V0.733W0.267B (space group Cmcm), random alloy
functional: r2SCAN
⟨d<sub>NN</sub>(V–B)⟩: 2.27 Å
⟨d<sub>NN</sub>(W–B)⟩: 2.30 Å